First-principles data

At the r²SCAN level, Ta2NiRh2 (Cmc2_1) shows a nearest neighbours (Ta–Rh) of 2.56 Å and a nearest neighbours (Ta–Ni) of 2.59 Å.